Calculated properties

| formula | space group | functional | remark | mixing enthalpy with respect to F-43m MnPtSn and F-43m MnIrSn [meV atom⁻¹] |
|---|---|---|---|---|
| Mn2IrPtSn2 | P-4m2, No. 115 | r2SCAN+rVV10 | doubtful | 4.068 |